Simulation summary

With GGA-PBEsol, we obtain for tetragonal TiIrCoAl in P4mm a density of 10.33 g/cm^3, a mean nearest-neighbor separation of 2.542 Å, a cell parameter a of 2.964 Å, a c-axis lattice parameter of 5.966 Å and a mean bond length between the Ir site and its 14 nearest neighbours of 2.773 Å.